DFT results

Calculations on tetragonal Rh2PtAl3 (P4/mmm, No. 123) with r2SCAN yield a crystallographic density Dx of 9.795 g/cm3, an average nearest-neighbor distance of 2.594 angstrom, an a of 3.054 angstrom, a unit-cell edge length c of 8.759 angstrom and an avg. NN distance at the Pt site (8 neighbors) of 2.631 angstrom. With r2SCAN, we obtain for Cd2MgS2Se (Imm2) a crystallographic density Dx of 4.245 g/cm3, an average nearest-neighbor distance of 2.499 angstrom, an a of 4.177 angstrom, a unit-cell parameter b of 12.47 angstrom, a unit-cell edge length c of 5.890 angstrom and an avg. NN distance at the Mg site (4 neighbors) of 2.504 angstrom. Calculations on tetragonal Cd2TeSe (P-4m2, No. 115) with r2SCAN yield a crystallographic density Dx of 5.599 g/cm3, an average nearest-neighbor distance of 2.719 angstrom, an average bond length from Te to its 4 closest atoms of 2.815 angstrom and an average bond length from Se to its 4 closest atoms of 2.687 angstrom. Calculations on TaRuRhNi (Pmmm) with r2SCAN yield a crystallographic density Dx of 13.45 g/cm3, an average nearest-neighbor distance of 2.648 angstrom, an a of 3.670 angstrom, a unit-cell parameter b of 3.819 angstrom, a unit-cell edge length c of 3.908 angstrom and an avg. NN distance at the Rh site (12 neighbors) of 2.687 angstrom. Calculations on tetragonal TiPd2Cd (P4/mmm, No. 123) with r2SCAN yield a crystallographic density Dx of 9.399 g/cm3, an average nearest-neighbor distance of 2.725 angstrom, an a of 3.155 angstrom, a unit-cell edge length c of 6.624 angstrom and an avg. NN distance at the Cd site (14 neighbors) of 3.030 angstrom. With r2SCAN, we obtain for monoclinic Ca3MgPSbI2 (Pm, No. 6) a crystallographic density Dx of 3.618 g/cm3, an average nearest-neighbor distance of 2.897 angstrom, an a of 7.619 angstrom, a unit-cell parameter b of 4.370 angstrom, a unit-cell edge length c of 7.814 angstrom and an interaxial angle β in the conventional cell of 103.6 °. Calculations on orthorhombic ZnCd4S2Se3 (Imm2, No. 44) with r2SCAN yield a crystallographic density Dx of 5.188 g/cm3, an average nearest-neighbor distance of 2.540 angstrom, an a of 4.170 angstrom, a unit-cell parameter b of 4.193 angstrom, a unit-cell edge length c of 29.88 angstrom and an avg. NN distance at the Zn site (4 neighbors) of 2.438 angstrom. Calculations on trigonal HfSeS (P3m1, No. 156) (3 + 3 superlattice) with r2SCAN+D3(BJ) yield a crystallographic density Dx of 6.784 g/cm3, an average nearest-neighbor distance of 2.591 angstrom, an a of 3.683 angstrom, a unit-cell edge length c of 18.10 angstrom, an average bond length from S to its 3 closest atoms of 2.544 angstrom and an average bond length from Se to its 3 closest atoms of 2.653 angstrom. Calculations on rhombohedral YAuTe2 (R-3m, No. 166) with PBEsol yield a crystallographic density Dx of 6.218 g/cm3, an average nearest-neighbor distance of 2.686 angstrom, an a of 4.460 angstrom, a unit-cell edge length c of 25.17 angstrom and a mean distance between the Te site and its first-shell neighbors of 2.566 angstrom. With r2SCAN, we obtain for orthorhombic Sc2AlSiGe (Imm2, No. 44) a crystallographic density Dx of 4.023 g/cm3, an average nearest-neighbor distance of 2.607 angstrom, an a of 3.937 angstrom, a unit-cell parameter b of 8.076 angstrom, a unit-cell edge length c of 5.650 angstrom and an avg. NN distance at the Sc site (8 neighbors) of 2.909 angstrom. Calculations on Nb4Ir (I4/m) with r2SCAN yield a crystallographic density Dx of 10.93 g/cm3, an average nearest-neighbor distance of 2.790 angstrom, an a of 7.183 angstrom, a unit-cell edge length c of 3.321 angstrom and an avg. NN distance at the Ir site (8 neighbors) of 2.808 angstrom. Calculations on Ti3W (Amm2) with r2SCAN yield a crystallographic density Dx of 8.172 g/cm3, an average nearest-neighbor distance of 2.727 angstrom, an a of 9.088 angstrom, a unit-cell parameter b of 3.115 angstrom, a unit-cell edge length c of 4.701 angstrom and an avg. NN distance at the W site (14 neighbors) of 2.941 angstrom. With HSE06, we obtain for Mg2Zn2SeTe3 (P-4m2) a crystallographic density Dx of 4.484 g/cm3, an average nearest-neighbor distance of 2.656 angstrom, an a of 4.362 angstrom, a unit-cell edge length c of 12.48 angstrom and an avg. NN distance at the Mg site (4 neighbors) of 2.769 angstrom. With r2SCAN, we obtain for monoclinic CaPdO3 (C2/m, No. 12) a crystallographic density Dx of 5.118 g/cm3, an average nearest-neighbor distance of 2.071 angstrom, an a of 9.510 angstrom, a unit-cell parameter b of 5.249 angstrom, a unit-cell edge length c of 5.321 angstrom and an interaxial angle β in the conventional cell of 108.1 °. Calculations on CuAg3Si2Se6 (P1) with HSE06 yield a crystallographic density Dx of 5.292 g/cm3, an average nearest-neighbor distance of 2.367 angstrom, an a of 6.606 angstrom, a unit-cell parameter b of 7.046 angstrom, a unit-cell edge length c of 7.067 angstrom and an average bond length from Cu to its 4 closest atoms of 2.468 angstrom. With r2SCAN, we obtain for orthorhombic Pd3O4 (Cmmm, No. 65) a crystallographic density Dx of 7.317 g/cm3, an average nearest-neighbor distance of 2.068 angstrom, an a of 6.447 angstrom, a unit-cell parameter b of 8.731 angstrom, a unit-cell edge length c of 3.090 angstrom and an average bond length from Pd to its 6 closest atoms of 2.158 angstrom.